gaseous CuCl(PH3) | PBE0-D3(BJ) | dipole moment 7.44 D | HOMO energy -7.21 eV | calculated HOMO-LUMO gap 6.17 eV | zero-point energy 74.7 kJ/mol | standard entropy at 298 K 308 J/(mol K) | harmonic wavenumber of the strongest infrared band 1005 cm-1
Si–Te pair (neutral atoms, isolated), lowest state found, a positive value means Te is the positive end of the dipole | scalar-relativistic r²SCAN | dipole moment (0.25 Å apart) 1.17 D | dipole moment (0.3 Å apart) -1.18 D | dipole moment (0.35 Å apart) -1.68 D | dipole moment (0.4 Å apart) 1.31 D | dipole moment (0.45 Å apart) -2.16 D | dipole moment (0.5 Å apart) -1.07 D
Ni–Au pair (neutral atoms, isolated), lowest state found, a positive value means Au is the positive end of the dipole | scalar-relativistic r²SCAN | dipole moment (0.35 Å apart) -2.14 D | dipole moment (0.4 Å apart) -1.30 D | dipole moment (0.45 Å apart) 0.08 D | dipole moment (0.5 Å apart) 1.28 D | dipole moment (0.6 Å apart) 1.38 D | dipole moment (0.7 Å apart) 2.07 D
gaseous GaBr3(CO) | PBE0-D3(BJ) | dipole moment 2.52 D | HOMO energy -8.39 eV | calculated HOMO-LUMO gap 5.95 eV | zero-point energy 25.3 kJ/mol | standard entropy at 298 K 422 J/(mol K) | harmonic wavenumber of the strongest infrared band 2291 cm-1
C–As pair (neutral atoms, isolated), lowest state found, a positive value means As is the positive end of the dipole | scalar-relativistic r²SCAN | dipole moment (1.5 Å apart) 1.18 D
Kr–Zr pair (neutral atoms, isolated), lowest state found, a positive value means Zr is the positive end of the dipole | scalar-relativistic r²SCAN | dipole moment (2.2 Å apart) -2.06 D | dipole moment (2.4 Å apart) -2.10 D | dipole moment (2.6 Å apart) -1.99 D | dipole moment (2.8 Å apart) -1.77 D | dipole moment (3 Å apart) -1.48 D
gaseous RuBr2, name: ruthenium dibromide | ωB97M-V without VV10//ωB97X-D3(BJ) | dipole moment 0.00 D
gaseous TaO(NEtMe)3 | PBE0-D3(BJ) | dipole moment 3.74 D | HOMO energy -5.84 eV | calculated HOMO-LUMO gap 5.49 eV | zero-point energy 876.7 kJ/mol | standard entropy at 298 K 623 J/(mol K) | harmonic wavenumber of the strongest infrared band 2988 cm-1
gaseous Sn(NMe2)3(OH) | PBE0-D3(BJ) | dipole moment 1.36 D | HOMO energy -5.89 eV | calculated HOMO-LUMO gap 5.29 eV | zero-point energy 677.6 kJ/mol | standard entropy at 298 K 566 J/(mol K) | harmonic wavenumber of the strongest infrared band 2960 cm-1
gaseous BCl3 | PBE0-D3(BJ) | dipole moment 0.00 D | HOMO energy -9.11 eV | calculated HOMO-LUMO gap 7.33 eV | zero-point energy 20.2 kJ/mol | standard entropy at 298 K 290 J/(mol K)
gaseous Mo(OEt)6 | PBE0-D3(BJ) | dipole moment 0.16 D | HOMO energy -7.31 eV | calculated HOMO-LUMO gap 5.04 eV | zero-point energy 1111.8 kJ/mol | standard entropy at 298 K 729 J/(mol K) | harmonic wavenumber of the strongest infrared band 628 cm-1
an isolated pair of neutral Si and Mo atoms, lowest electronic state found, positive if the Mo end is positive | scalar-relativistic r²SCAN | dipole moment (0.5 Å apart) 4.83 D | dipole moment (0.6 Å apart) 5.30 D | dipole moment (0.7 Å apart) 4.08 D | dipole moment (0.8 Å apart) 2.47 D | dipole moment (0.9 Å apart) 1.66 D | dipole moment (1 Å apart) 1.46 D